Computed values

* Cd3Zr (space group #221): PBE formation energy -0.1 eV per atom